the attack of the HO₂⁻ anion on the Si-N bond of the silicon nitride model cluster Si(NHSiH₃)₃-NH₂ in aqueous solution, cleaving it with the O-O bond of the anion preserved (extra explicit waters: 3, etchant: 1 M, mechanism: associative) was studied in PBE0-D3(BJ)/SMD//B3LYP-D4 (remark: this method missed its lab check; the change with temperature is unreliable; ωB97M-V's Si-N barriers are far below those from measured etch rates), where its log10(k_Eyring/s⁻¹) per bond at 80 °C with 1 mol/L etchant equals 5.1. An O atom (bonded to 1 In, 1 Ga and 1 Zn; 3.56 Å from the defect) at two interstitial H from a split H2 (charge 0; as one H on metal and a hydroxyl; the metals nearest to either H are Zn at 1.6 Å, Zn at 2.5 Å, In at 2.6 Å, In at 2.6 Å and In at 2.8 Å) in amorphous 1:1:2 indium-gallium-zinc oxide was studied in DFT (r2SCAN) (remark: such values missed their lab check; a learned potential made the glass), where its C_Q(¹⁷O) equals 5.24 MHz and its asymmetry η_Q of the quadrupole coupling tensor equals 0.32. Within RPBE, Re [P63/mmc] (in shear on (10-10) along [-12-10], other stresses relaxed) (remark: the same calculation in r2SCAN missed its lab check; in r2SCAN the structure is unstable, or nearly so, even before it's strained; earlier instabilities weren't tested) is found to have a theoretical shear strength at the first true-stress peak of 14.6 GPa. Within RPBE//rev-vdW-DF2, the dissociation of adsorbed MoO₂Cl₂ into adsorbed MoOCl₂ and O on CO-precovered Mo(321) (7.2 CO per nm²) (lateral cell area: 1.11 nm²) (remark: the layer rearranges into a higher form than its reference, and a lower one may exist; it may split as it lands) is found to have an activation energy from the adsorbed reactant of 0.41 eV. Within r2SCAN ΔSCF, a Zn atom (with a share of the trapped electrons; neighbours O at 1.96, 2.00 and 2.09 Å; nearest metal Ga at 2.45 Å; 3.05 Å from the defect) at interstitial H (charge -1; as a hydroxyl; nearest metals Ga at 2.3 Å, Ga at 2.6 Å, Ga at 2.7 Å, Zn at 3.0 Å and Ga at 3.2 Å) in a-GaZnO (Ga:Zn = 5:1) (remark: not checked against measurements; a learned potential made the glass; metals trap two of the electrons; includes a lasting rearrangement of the glass; without the cell's charged background, about 0.2 eV higher per unit of positive charge) is found to have a Zn 2p chemical shift in binding energy, referenced to the average of all Zn sites in the defect-free film of 0.05 eV. A surface In atom (bonded to 3 As, and to N of the adsorbate; 0.4 Å below the adsorbate-free surface's top heavy atom) beside intact adsorbed SiMe3(NMe2) on clean In₀.₅Ga₀.₅As(110) surface (surface coverage 0.69 nm⁻²) was studied in r2SCAN ΔSCF on r2SCAN+rVV10 geometries (remark: its lab check passed, but had no case like this; the alloy is an ordered stand-in), where its binding energy offset of the indium 3d5/2 photoemission peak from the substrate's own peak equals 0.13 eV, its ΔBE_initial(In 3d5/2) vs. substrate peak equals -0.05 eV and its In 3d5/2 core-level shift from the substrate line (final-state part only) equals 0.18 eV. Br trapped at a vacancy in Cu [Fm-3m, #225] (Br coordinated by 12 Cu, vacancy formation energy included, Br referenced to gas-phase Br₂) was studied in PBEsol on rescaled r2SCAN geometries (remark: not checked against measurements), where its E_sol (no ZPE) equals 1.97 eV and its ZPE-corrected solution energy (ZPE from r2SCAN) equals 1.98 eV. Within HSE06-D3(BJ)//r2SCAN+rVV10, the reaction H2(g) + Cl* → H* + HCl(g) (exchange with a surface group; the molecule's H atom bonds to the surface group's Cl atom, and the rest of the molecule stays on the surface) at a surface In atom on otherwise clean InP(111)A-(2×2) (next to an H-covered P atom, in-plane cell area 1.80 nm²) (remark: not checked against measurements) is found to have an energy of reaction between isolated reactants and isolated products of 1.30 eV. Within r2SCAN+rVV10, the reaction Si-CH3 + CH3OH → Si-OCH3 + CH4 of one molecule with one Si-CH3 bond in methyl-terminated OSG (SiCOH) with Me/Si ≈ 0.33 (Si₃₀C₁₀O₅₅H₃₀ cell) (at one 1.83 Å bond picked as typical, with the attacked Si bonded to O at 1.61, O at 1.63, O at 1.65 and C at 1.83 Å, and the leaving C to 3 H and 1 Si at angles of 110°, 111° and 112° to the bond, with the molecule beside it, before it reacts) (remark: the glass is a bond-switching model) is found to have a net atomic charge on the attacked Si (Bader) of 3.14 e, a Bader charge on the leaving C atom of -0.81 e, a q_Bader(O of the molecule) of -1.18 e and a QTAIM charge of the transferred H atom of 0.62 e. Within LDA on r2SCAN+rVV10 geometries, an unsupported 5-cation-layer (111) slab cleaved from ferroelectric o-HfO₂ (Pca21) (polar axis c, 1 × (O²⁻ onto the positive side, O²⁻ off the negative side) per 45 Å² cell) (remark: not checked against measurements) is found to have a vacuum level difference between the polar faces (positive minus negative) of 0.37 eV. Vacancy-mediated Ir diffusion in RuAl [Pm-3m, #221] (replacing ruthenium, with a ruthenium-site vacancy as its partner) was studied in RPBE on r2SCAN geometries (remark: not checked against measurements), where its E_b(solute–vacancy), with E_b > 0 for attraction equals 0.04 eV. The ligand transfer F* + SiHCl(CH3)2 → Cl* + SiHF(CH3)2, which hands Cl to a top Y atom (originally bonded to 3 O and 3 F) on fluorinated (111) surface of cubic bixbyite Y₂O₃, 3.1 F atoms/nm² (A = 1.94 nm² per surface cell) was studied in HSE06-D3(BJ)//r2SCAN+rVV10 (remark: r2SCAN+rVV10 missed its lab check on barriers), where its energy of the transition state relative to the isolated reactants equals 0.23 eV and its transition-state energy relative to the adsorbed products equals 1.56 eV. The reaction Ga-O + H2O → Ga-OH + H-O of one molecule with one Ga-O bond in InGaZnO₄ in the amorphous state (one typical bond, r(Ga–O) = 1.84 Å, CN(attacked Ga) = 4 O, CN(leaving O) = 2 Ga + 1 Zn, θ at O = 118°, 122° relative to the bond) was studied in PBE0-D3(BJ) on r2SCAN+rVV10 geometries (remark: a learned potential made the glass), where its calculated band gap E_g at Γ of the pristine host (no molecule present) equals 3.24 eV and its calculated Γ–Γ gap of the periodic cell at the reactant-complex geometry equals 3.19 eV. the gas-phase ion-pair formation e⁻ + Y(OMe)3 → Y(OMe)2⁺ + OCH3⁻ + e⁻ was studied in CCSD(T)//ωB97X-D3(BJ) (remark: not checked against measurements), where its thermodynamic threshold (T = 0 K) equals 8.76 eV. Within RPBE//rev-vdW-DF2, the CHCHCCH(O)CH₂CHCC adsorbate on Rh(100) (remark: the same calculation in rev-vdW-DF2 missed its lab check) is found to have a formation energy (gas-phase references: CH₄, H₂O, H₂) of 11.11 eV. Within rev-vdW-DF2//r2SCAN+rVV10, the etch step (*Si)(*SiH)Si(OH)2 + H2O(g) → (*Si)Si(OH)3 + *SiH2 (H2O breaking the Si-Si chain bond; once the site has reacted with 1 H2O) on hydrogen-terminated silicon (110) with one Si-H bond per top-layer atom (1.25 nm² slab model) (remark: r2SCAN+rVV10 missed its lab check on barriers) is found to have a reaction barrier measured from the adsorbed initial state of 1.63 eV, an E(TS) − E(separated reactants) of 1.17 eV and an activation energy of the reverse reaction of 1.38 eV. A surface Ti atom (bonded to 9 Ti, and to Cl and W of the adsorbate; 0.1 Å above the adsorbate-free surface's top heavy atom; one of 2 alike) beside the adsorbed product of the step WCl5 → WCl4* + Cl* on clean Ti(0001) (surface coverage 0.84 nm⁻²) was studied in RPBE ΔSCF on r2SCAN+rVV10 geometries (remark: its lab check passed, but had no case like this; the product may have lower forms), where its Ti 2p3/2 binding energy (referenced to the Fermi level, calibrated to one measured line) equals 453.71 eV and its binding energy offset of the titanium 2p3/2 photoemission peak from the substrate's own peak equals -0.03 eV. A Ga atom (bonded to 4 O; 3.25 Å from the defect) at an O vacancy (charge +2; the missing O was bonded to 1 In and 3 Zn; nearest metals Zn at 1.9 Å, Zn at 2.4 Å, Zn at 2.4 Å, In at 2.6 Å and Zn at 3.1 Å) in amorphous 2:1:2 indium-gallium-zinc oxide was studied in DFT (r2SCAN) (remark: such values missed their lab check; a learned potential made the glass), where its NQCC C_Q for Ga-71 equals 12.2 MHz and its asymmetry η_Q of the quadrupole coupling tensor equals 0.46. A Ga atom (bonded to 4 O; 2.76 Å from the defect) at an O vacancy holding two H (charge +2; as one H on metal and a hydroxyl; the missing O was bonded to 2 In and 1 Ga; nearest metals In at 2.0 Å, In at 2.1 Å, Ga at 2.8 Å, Ga at 3.0 Å and Ga at 3.4 Å) in amorphous 3:2:1 indium-gallium-zinc oxide was studied in LAK on r2SCAN geometries (remark: such values missed their lab check; a learned potential made the glass), where its NQCC C_Q for Ga-71 equals 12.5 MHz. Vacancy-mediated Mn diffusion in RhAl [Pm-3m, #221] (replacing aluminum, with an aluminum-site vacancy as its partner) was studied in RPBE on r2SCAN geometries (remark: the same calculation in r2SCAN missed its lab check), where its activation energy of diffusion at a fixed vacancy concentration equals 2.46 eV. A substitutional Ag impurity at the Zr site (Ag_Zr) in Pb₂ZrTiO₆ [R3m, #160] (μ_i = μ_i(pure element) for every species) was studied in hybrid DFT (HSE06) (remark: a hybrid suits this metal reservoir poorly; not checked against measurements), where its defect formation energy at mid-gap equals 9.39 eV, its defect charge state q (E_F at midgap) equals -3 e, its formation energy in the +3 charge state with the Fermi level at the valence band maximum equals 10.84 eV, its formation energy in the -1 charge state with the Fermi level at the valence band maximum equals 13.54 eV, its formation energy in the -2 charge state with the Fermi level at the valence band maximum equals 14.26 eV and its formation energy in the -3 charge state with the Fermi level at the valence band maximum equals 15.27 eV. Within RPBE, ZrO₂ [Pca2₁, #29] (polar orthorhombic structure with a > c > b, pulled along [010], all other stress components relaxed to zero) is found to have a σ_true at 1% tensile strain of 2.91 GPa, a σ_true at 2.5% tensile strain of 7.36 GPa, a σ_true at 5% tensile strain of 14.7 GPa, a σ_true at 7.5% tensile strain of 21.8 GPa, a σ_true at 8.8% tensile strain of 24.9 GPa and a σ_true at 10% tensile strain of 27.8 GPa. One impact of a neutral 25 eV Ar atom on (0001) surface of α-quartz SiO₂ bearing 9.7 geminal silanols per nm² (0° (normal) incidence, 1.53 Å from O at the surface top and 1.77 Å from H 0.1 Å below the top, 0 K, depth below the topmost host atom, negative for positions above it) was studied in r2SCAN molecular dynamics (remark: the total energy wasn't well conserved; one trajectory, not a mean), where its E_kin of the slab at 1.2 fs equals 0.00 eV, its E_kin of the slab at 7.1 fs equals 0.00 eV, its E_kin of the slab at 13 fs equals 0.03 eV, its E_kin of the slab at 19 fs equals 0.53 eV, its E_kin of the slab at 25.3 fs equals 2.52 eV and its E_kin of the slab at 32.4 fs equals 5.16 eV. the ligand substitution reaction [Au(C₃H₄N₂)(H₂O)₃]³⁺ + C₃H₄N₂ → [Au(C₃H₄N₂)₂(H₂O)₂]³⁺ + H₂O in water (ligand, in any protonation state: pyrazole) was studied in ωB97M-V/SMD//B3LYP-D4 with 12 explicit outer waters plus a DLPNO-CCSD(T) correction found without them (remark: the same calculation in ωB97M-V/SMD missed its lab check; the method's mean absolute error on like measurements is 2.3 log units), where its log₁₀ K_bind (25 °C) equals 9.9. An O atom (neighbours Ga at 1.81 Å (which has 4 O), In at 2.11 Å (6 O), In at 2.15 Å (5 O)) in amorphous 2:3:1 indium-gallium-zinc oxide (pristine, quenched model 8) was studied in DFT (r2SCAN) (remark: not checked against measurements; a learned potential made the glass), where its initial-state ΔBE(O 1s) vs. the O mean in the defect-free film equals 0.20 eV. The step along [001] on the (110) surface of Ir [Fm-3m, #225] (vicinal model: unreconstructed (210), single-height steps, terrace width = 4.1 Å) was studied in RPBE on rescaled PBEsol geometries (remark: the same calculation in r2SCAN+rVV10 missed its lab check), where its step formation energy E_step per unit cell along the step equals 324 meV and its step energy per unit length equals 83.3 meV/Å. Within r2SCAN on HSE06 geometries, the Be–Be complex (Be_Ga–Be_Ga) in wurtzite GaN [P6₃mc, #186] (charge -1, spin 1/2, about Cs symmetry, nucleus: N with 4 Ga at 1.94 to 1.96 Å, 3.0 Å from the atom with the most spin, mean of 2 alike) (remark: in a test radical the isotropic part was over 25% off the all-electron value) is found to have an isotropic hyperfine parameter A_iso of ¹⁴N of 4.25 MHz and a nitrogen-14 anisotropic hyperfine parameter (A∥ − a)/2 of 2.02 MHz. Within r2SCAN ΔSCF on r2SCAN+rVV10 geometries, a surface Co atom (bonded to 9 Co, and to W of the adsorbate; level with the adsorbate-free surface's top heavy atom; one of 2 alike) beside the adsorbed product of the step W(CO)5* → W(CO)4* + CO* (earlier: W(CO)6 dissociates at its bond to CO) on bare Co(0001) (coverage 1.19 per nm²) (remark: its lab check passed, but had no case like this; the product may have lower forms; about the mean of a spin-split line) is found to have a binding energy offset of the cobalt 2p3/2 photoemission peak from the substrate's own peak of 0.04 eV, a ΔBE_initial(Co 2p3/2) vs. substrate peak of 0.02 eV and a Co 2p3/2 core-level shift from the substrate line (final-state part only) of 0.02 eV. Within DFT (r2SCAN), an O atom (bonded to 3 In and 1 Ga; 2.56 Å from the defect) at an O vacancy holding one H (charge -1; as H on metal; the missing O was bonded to 1 In and 2 Ga; nearest metals Ga at 1.7 Å, Ga at 1.9 Å, In at 1.9 Å, In at 3.2 Å and In at 3.3 Å) in a-InGaO (In:Ga = 2:1) (remark: such values missed their lab check; a learned potential made the glass; it may ionize in a larger cell; metals trap two of the electrons, and in HSE06 such forms are almost never as stable as charge +1) is found to have a C_Q(¹⁷O) of 1.86 MHz and an asymmetry η_Q of the quadrupole coupling tensor of 0.72. Within harmonic transition-state theory on optB88-vdW//rev-vdW-DF2, the splitting of adsorbed Ta(CH₃) into adsorbed Ta(CH₂) and one hydrogen adatom on the nitrogen-terminated (10-11) plane of epsilon-phase TaN (remark: the same calculation in rev-vdW-DF2 missed its lab check on barriers) is found to have a log10(k_1/s⁻¹), forward step, T = 200 °C of 7.4, a log10(k_1/s⁻¹), forward step, T = 300 °C of 8.1, a log10(k_1/s⁻¹), forward step, T = 400 °C of 8.5 and a base-10 logarithm of the per-site reverse rate constant in s⁻¹ at 300 °C and unit coverages of 4.1. Within HSE06 on r2SCAN+rVV10 geometries, polar o-Hf₀.₅Zr₀.₅O₂ with 3.12% of the cations replaced by Zn and 1.56% of the O sites left vacant as compensation ((001) thin film, in-plane biaxial strain +2%, one Zr₁₆Hf₁₅ZnO₆₃ quasirandom supercell, homogeneous ferroelectric switching along the polar/spacer layer-exchange path) is found to have a calculated energy gap (at the transition state) of 5.10 eV. Within LDA on r2SCAN+rVV10 geometries, an unsupported 6-cation-layer (001) slab cleaved from ferroelectric o-ZrO₂ (Pca21) (polarization along c, 1×2 surface cell, positive and negative polar surfaces bearing 2 OH⁻ and 2 H⁺ respectively, Zn-doped (1 on Zr sites, with 1 O vacancy, per 53 Å² cell), dopants in the surface cation layer on the negative side) (remark: not checked against measurements; sensitive to the arrangement of H) is found to have a dopant-induced shift in the vacuum-level step ΔE_vac (P+ surface minus P− surface) of -0.89 eV.